{"compound": "chalcopyrite-type CuPN2", "system": "W(Cu) center, on 1 of 8 sublattice sites", "method": "optPBE-vdW", "remark": "doubtful", "net spin magnetic moment per cell [μB]": 0.997, "largest local spin magnetic moment μ_spin [μB]": 0.607}
{"compound": "Mg3HgZn2S6", "space_group": "Cm", "system": "Au substituting for Mg (site 2 of 3), 1 in 9", "method": "PBEsol+U", "net spin magnetic moment per cell [μB]": 0.998, "largest local spin magnetic moment μ_spin [μB]": 0.257}
{"compound": "ordered Mg0.75Hg0.25S", "space_group": "Pmn21", "system": "P(S) center (site 1 of 3), on 1 of 16 sublattice sites", "method": "PBEsol", "net spin magnetic moment per cell [μB]": 1, "largest local spin magnetic moment μ_spin [μB]": 0.371}
{"compound": "CuH6N2Br", "space_group": "C2/c", "system": "Pb(Cu) center, on 1 of 4 sublattice sites", "method": "PBEsol+D3(BJ)", "net spin magnetic moment per cell [μB]": 0.998, "largest local spin magnetic moment μ_spin [μB]": 0.370}
{"compound": "In2Al4P5Sb", "space_group": "P3m1", "system": "neutral Al vacancy (site 4 of 4), 36-atom cell", "method": "r2SCAN+D4", "remark": "doubtful: the moment doesn't fit the electron count, so bands are partly filled on this k-mesh", "net spin magnetic moment per cell [μB]": 2.111, "largest local spin magnetic moment μ_spin [μB]": 0.310}
{"compound": "In2Al4N5As", "space_group": "P3m1", "system": "Vac(In)^{0} center (site 1 of 2), 48 atoms/cell", "method": "HSE06", "remark": "doubtful", "net spin magnetic moment per cell [μB]": 0.500, "largest local spin magnetic moment μ_spin [μB]": 0.380}
{"compound": "Ga7AlP2As6", "space_group": "R3m", "system": "Ge substituting for Ga (site 6 of 7), 1 in 21", "method": "SOGGA", "remark": "doubtful", "net spin magnetic moment per cell [μB]": 0.271, "largest local spin magnetic moment μ_spin [μB]": 0.038}
{"compound": "post-perovskite MgGeO3", "system": "Mo(Ge) center, on 1 of 6 sublattice sites", "method": "LDA", "net spin magnetic moment per cell [μB]": 1.961}
{"compound": "orthorhombic FeSi2", "system": "Ag(Fe) center (site 2 of 2), on 1 of 8 sublattice sites", "method": "HSE06", "remark": "doubtful", "net spin magnetic moment per cell [μB]": 3, "largest local spin magnetic moment μ_spin [μB]": 1.288}
{"compound": "V3FeGaSe8", "space_group": "R3m", "system": "Fe(V)^{0} center, 26 atoms/cell", "method": "HSE06", "remark": "doubtful: the cells may differ in a second way, such as a distortion that only some of them made, so their differences needn't come from the stated change", "net spin magnetic moment per cell [μB]": 17, "largest local spin magnetic moment μ_spin [μB]": 3.324}
{"compound": "Mn2PtNi9", "space_group": "Cmmm", "system": "Vac(Ni)^{0} center (site 4 of 4), 24 atoms/cell", "method": "HSE06", "net spin magnetic moment per cell [μB]": 29.14, "largest local spin magnetic moment μ_spin [μB]": 3.950}
{"compound": "Ca5As4P4", "space_group": "C2/m", "system": "Vac(Ca)^{0} center (site 2 of 3), 26 atoms/cell", "method": "r²SCAN", "net spin magnetic moment per cell [μB]": 2, "largest local spin magnetic moment μ_spin [μB]": 0.206}
{"compound": "TiSn3SSe7", "space_group": "P3m1", "system": "P(Se) center (site 4 of 7), on 1 of 28 sublattice sites", "method": "r²SCAN", "remark": "doubtful: the moment doesn't fit the electron count, so bands are partly filled on this k-mesh", "net spin magnetic moment per cell [μB]": 0.778, "largest local spin magnetic moment μ_spin [μB]": 0.163}
{"compound": "TaIrSi", "space_group": "F-43m", "system": "As(Si) center, on 1 of 16 sublattice sites", "method": "mTASK", "remark": "doubtful: the moment doesn't fit the electron count, so bands are partly filled on this k-mesh", "net spin magnetic moment per cell [μB]": 0.756, "largest local spin magnetic moment μ_spin [μB]": 0.052}
{"compound": "BaCu2SnSe4", "space_group": "Ama2", "system": "vanadium substituting for tin, on 1 of 4 sublattice sites", "method": "r2SCAN+D3(BJ)-ATM", "net spin magnetic moment per cell [μB]": 1, "largest local spin magnetic moment μ_spin [μB]": 1.485}
{"compound": "ReI3", "space_group": "P21/m", "system": "Mo(Re) center (7-fold site), on 1 of 6 sublattice sites", "method": "HLE17", "net spin magnetic moment per cell [μB]": 1, "largest local spin magnetic moment μ_spin [μB]": 0.752}